Task: estimate the PBEsol result for orthorhombic V3AsN [Cmcm].
Answer: shear modulus G 82 GPa and Young's modulus E 218 GPa

Task: estimate the r²SCAN result for orthorhombic MnCrB2 [Amm2].
Answer: bulk modulus K 258 GPa

Q: What does r²SCAN give for a (310)-oriented monoclinic Ca2ZnP2O8 surface [C2/m]?
A: The surface energy γ is 0.52 J/m^2.

Task: estimate the r²SCAN result for CrNi31 [I4/mmm].
Answer: shear modulus G 106 GPa and Young's modulus E 274 GPa